First-principles data

| Compound | Theory | Remark | Calculated direct gap Eg^dir [eV] |
|---|---|---|---|
| orthorhombic Dy2TiO5 | HSE06 | 4f levels left out | 5.29 |